Simulation summary

Ta4CuAgAl6 in C2/m, monoclinic by LDA (remark: doubtful: it includes the strain energy of another functional's geometry) → formation energy -0.18 eV per atom
Ba2SrWO6 in Fm-3m, on the lattice of Ba2SrSeO6 by r2SCAN → static dielectric constant 41.0
AgInSe2 in R-3m, rhombohedral, ε_biax = -0.75% in the (11-20) plane by MACE-MPA-0 (machine-learned potential) → lowest optical phonon at the zone centre (negative if imaginary) 48.01 cm⁻¹
SrBaO4 in C2/m by HSE06 → calculated smallest direct gap 4.081 eV
Zr2N2O in I4/mmm, tetragonal by PBEsol (remark: doubtful) → electron effective mass 0.32 electron masses
Sc2AlN3 in Immm, orthorhombic, uniaxial [001] strain of -1.5% by r2SCAN (remark: without LO-TO splitting) → highest zone-center phonon 652 cm⁻¹
SrAl2SiSn in P3m1 by PET-OMAD-S (machine-learned potential) (remark: without LO-TO splitting) → highest zone-center phonon 317 cm⁻¹
MgZnS2 in P-4m2, tetragonal, ε_biax = +2% in the (001) plane by DD-r²SCANH → calculated smallest direct gap 4.329 eV
TiRh3In2 in P4/mmm, tetragonal by PBEsol → density of states within about 0.2 eV of the Fermi level 0.498 states/eV per atom, shear modulus (Hill average) 62.65 GPa, Young's modulus (Hill average) 168.5 GPa, elastic constant C11 264.2 GPa, elastic constant C12 126.0 GPa, elastic constant C13 160.6 GPa
La2PtNiN in P4/mmm by MS-B86bl → density of states within about 0.2 eV of the Fermi level 0.741 states/eV per atom
B2AsN in P-4m2, tetragonal, ε_biax = +1% in the (001) plane by HSE06 (remark: without LO-TO splitting) → highest zone-center phonon 878 cm⁻¹
Y2AuIn in P4/mmm, tetragonal by HSE06 → density of states within about 0.2 eV of the Fermi level 0.417 states/eV per atom